| Formula | Case | Functional | Remark | Result |
|---|---|---|---|---|
| adsorbate-free β-phase Ga2O3(010) | ordered monolayer of the thiol C18H38S (R-SH → RS* + H*, R = octadecyl, H* on a surface anion) | rev-vdW-DF2 | not checked against measurements; the uncoated surface has a lower, rebuilt form; a small difference, which magnifies errors; at one density or more, includes a rearrangement of the surface | energy change per molecule added on taking the packing density from 1.46 to 2.91 per nm² (negative if energy is released) -3.3 eV |
| bare Ti(0001) | ordered monolayer of the amine C18H39N (R-NH2 → RNH2*, R = octadecyl) | optB88-vdW on rev-vdW-DF2 geometries | not checked against measurements; r2SCAN+rVV10's magnetism here may be an artefact; a small difference, which magnifies errors; at one density or more, without spin, though the layer may be magnetic | energy change per molecule added on taking the packing density from 3.85 to 4.49 per nm² (negative if energy is released) -2.9 eV; energy change per molecule added on taking the packing density from 4.49 to 5.39 per nm² (negative if energy is released) -2.6 eV |
| bare MgO(100) | ordered monolayer of the phosphonic acid C8H19O3P (R-PO(OH)2 → RPO3H* + H*, R = octyl, H* on a surface anion) | rev-vdW-DF2 | not checked against measurements; a small difference, which magnifies errors | energy change per molecule added on taking the packing density from 3.25 to 3.79 per nm² (negative if energy is released) -2.6 eV |
| bare rutile SnO2(110) | ordered monolayer of the phosphonic acid C12H24F3O3P (R-PO(OH)2 → RPO3H* + H*, R = 12,12,12-trifluorododecyl, H* on a surface anion) | optB88-vdW on rev-vdW-DF2 geometries | not checked against measurements; sensitive to the slab's thickness; a small difference, which magnifies errors; at one density or more, not every molecule is bonded to the surface; at one density or more, a proton has passed between the heads, so the equation gives their average form | energy change per molecule added on taking the packing density from 3.11 to 4.66 per nm² (negative if energy is released) -2.6 eV |
| unfunctionalized TiN(100) | ordered monolayer of the alcohol C12H26O (R-OH → RO* + ½ H2, R = dodecyl) | BEEF-vdW on rev-vdW-DF2 geometries | not checked against measurements; a small difference, which magnifies errors | energy change per molecule added on taking the packing density from 3.20 to 3.74 per nm² (negative if energy is released) -2.1 eV; energy change per molecule added on taking the packing density from 3.74 to 4.48 per nm² (negative if energy is released) -2.2 eV |
| clean Pt(111) | ordered monolayer of the alkyne C6H10 (R-C≡CH → RCC* + ½ H2, R = butyl) | BEEF-vdW on rev-vdW-DF2 geometries | not checked against measurements; a small difference, which magnifies errors; at one density or more, includes a rearrangement of the surface | energy change per molecule added on taking the packing density from 3.75 to 4.28 per nm² (negative if energy is released) -1.3 eV; energy change per molecule added on taking the packing density from 4.28 to 5.00 per nm² (negative if energy is released) 0.1 eV |
| bare tetragonal SrTiO3(001), TiO2-ended | ordered monolayer of the alcohol C18H38O (R-OH → RO* + H*, R = octadecyl, H* on a surface anion) | rev-vdW-DF2 | not checked against measurements; a small difference, which magnifies errors; at one density or more, protons moved, so the layer isn't quite the equation's product | energy change per molecule added on taking the packing density from 3.30 to 4.95 per nm² (negative if energy is released) -2.6 eV |
| unfunctionalized RuO2(110) | ordered monolayer of the phosphonic acid C4H11O3P (R-PO(OH)2 → RPO3H* + H*, R = butyl, H* on a surface anion) | BEEF-vdW on rev-vdW-DF2 geometries | not checked against measurements; r2SCAN+rVV10's magnetism here may be an artefact; a small difference, which magnifies errors; at one density or more, a proton has passed between the heads, so the equation gives their average form; at one density or more, without spin, though the layer may be magnetic | energy change per molecule added on taking the packing density from 2.55 to 3.40 per nm² (negative if energy is released) -1.1 eV |
| unfunctionalized RuAl(110) | ordered monolayer of the sulfonic acid C18H38O3S (R-SO3H → RSO3* + ½ H2, R = octadecyl) | r2SCAN+rVV10 on rev-vdW-DF2 geometries | not checked against measurements; r2SCAN+rVV10's magnetism here may be an artefact; a small difference, which magnifies errors | energy change per molecule added on taking the packing density from 3.19 to 3.99 per nm² (negative if energy is released) -3.4 eV |
| uncoated wurtzite-phase ZnO (10-10) | ordered monolayer of the amine C12H27N (R-NH2 → RNH2*, R = dodecyl) | rev-vdW-DF2 | not checked against measurements; a small difference, which magnifies errors | energy change per molecule added on taking the packing density from 2.98 to 3.98 per nm² (negative if energy is released) -1.8 eV; energy change per molecule added on taking the packing density from 3.98 to 4.47 per nm² (negative if energy is released) -1.6 eV |
| bare anatase TiO2(101) slab | ordered monolayer of the thiol C6HF5S (R-SH → RS* + H*, R = pentafluorophenyl, H* on a surface anion) | BEEF-vdW on rev-vdW-DF2 geometries | not checked against measurements; a small difference, which magnifies errors | energy change per molecule added on taking the packing density from 2.07 to 2.58 per nm² (negative if energy is released) -0.7 eV; energy change per molecule added on taking the packing density from 2.58 to 3.45 per nm² (negative if energy is released) -0.2 eV |
| 4H-polytype SiC(0001) with every topmost Si atom bearing one OH | ordered monolayer of the silanetriol C11H26O3Si (O-H* + R-Si(OH)3 → O-Si(OH)2R* + H2O, R = undecyl) | BEEF-vdW on rev-vdW-DF2 geometries | not checked against measurements; on the hexagonally stacked one of this polytype's two terraces; the silanes aren't cross-linked; a small difference, which magnifies errors | energy change per molecule added on taking the packing density from 3.49 to 4.07 per nm² (negative if energy is released) 0.1 eV; energy change per molecule added on taking the packing density from 4.07 to 4.88 per nm² (negative if energy is released) 4.2 eV |
| bare NiAl(110) | ordered monolayer of the phosphonic acid C8H19O3P (R-PO(OH)2 → RPO3H* + ½ H2, R = octyl) | optB88-vdW on rev-vdW-DF2 geometries | not checked against measurements; a small difference, which magnifies errors | energy change per molecule added on taking the packing density from 3.46 to 4.33 per nm² (negative if energy is released) -3.9 eV |
| bare WC(0001), ending in W | ordered monolayer of the thiol C12H26S (R-SH → RS* + ½ H2, R = dodecyl) | optB88-vdW on rev-vdW-DF2 geometries | not checked against measurements; a small difference, which magnifies errors | energy change per molecule added on taking the packing density from 3.90 to 4.55 per nm² (negative if energy is released) -3.6 eV; energy change per molecule added on taking the packing density from 4.55 to 5.47 per nm² (negative if energy is released) -2.0 eV |
| clean Ag(111) | ordered monolayer of the thiol C7H8S (R-SH → RS* + ½ H2, R = benzyl) | BEEF-vdW on rev-vdW-DF2 geometries | not checked against measurements; without the metal adatoms that real thiolates bind; a small difference, which magnifies errors | energy change per molecule added on taking the packing density from 3.47 to 3.97 per nm² (negative if energy is released) -2.1 eV; energy change per molecule added on taking the packing density from 3.97 to 4.63 per nm² (negative if energy is released) -0.6 eV |
| pristine (001) facet of monoclinic-phase HfO2 | ordered monolayer of the carboxylic acid C7HF5O2 (R-COOH → RCOO* + H*, R = pentafluorophenyl, H* on a surface anion) | rev-vdW-DF2 | not checked against measurements; the surface may rebuild to a lower form; a small difference, which magnifies errors; at one density or more, includes a rearrangement of the surface | energy change per molecule added on taking the packing density from 2.53 to 3.79 per nm² (negative if energy is released) -2.3 eV |
| clean Ni(111) | ordered monolayer of the thiol C12H23F3S (R-SH → RS* + ½ H2, R = 12,12,12-trifluorododecyl) | r2SCAN+rVV10 on rev-vdW-DF2 geometries | not checked against measurements; a small difference, which magnifies errors | energy change per molecule added on taking the packing density from 3.21 to 3.85 per nm² (negative if energy is released) -2.7 eV; energy change per molecule added on taking the packing density from 3.85 to 4.81 per nm² (negative if energy is released) -2.7 eV |
| clean Ta(110) | ordered monolayer of the phosphonic acid C7H9O3P (R-PO(OH)2 → RPO3H* + ½ H2, R = benzyl) | BEEF-vdW on rev-vdW-DF2 geometries | not checked against measurements; a small difference, which magnifies errors | energy change per molecule added on taking the packing density from 3.72 to 4.35 per nm² (negative if energy is released) -2.0 eV; energy change per molecule added on taking the packing density from 4.35 to 5.21 per nm² (negative if energy is released) 2.0 eV |
| clean Cu(110) | ordered monolayer of the phosphonic acid C10H6F17O3P (R-PO(OH)2 → RPO3H* + ½ H2, R = 1H,1H,2H,2H-perfluorodecyl) | r2SCAN+rVV10 on rev-vdW-DF2 geometries | not checked against measurements; a thicker slab binds a little more weakly; a small difference, which magnifies errors | energy change per molecule added on taking the packing density from 2.79 to 3.19 per nm² (negative if energy is released) -3.4 eV; energy change per molecule added on taking the packing density from 3.19 to 3.72 per nm² (negative if energy is released) -3.3 eV |
| bare Mo(110) | ordered monolayer of the alcohol C10H5F17O (R-OH → RO* + ½ H2, R = 1H,1H,2H,2H-perfluorodecyl) | BEEF-vdW on rev-vdW-DF2 geometries | not checked against measurements; a small difference, which magnifies errors | energy change per molecule added on taking the packing density from 2.38 to 2.86 per nm² (negative if energy is released) -2.6 eV; energy change per molecule added on taking the packing density from 2.86 to 3.58 per nm² (negative if energy is released) -2.1 eV |
| bare W(110) | ordered monolayer of the phosphonic acid C6H7O3P (R-PO(OH)2 → RPO3H* + ½ H2, R = phenyl) | rev-vdW-DF2 | not checked against measurements; a small difference, which magnifies errors; at one density or more, a ring has leant over, and binds through its carbons; at one density or more, a proton has passed between the heads, so the equation gives their average form | energy change per molecule added on taking the packing density from 3.54 to 4.04 per nm² (negative if energy is released) -4.7 eV; energy change per molecule added on taking the packing density from 4.04 to 4.72 per nm² (negative if energy is released) -3.1 eV |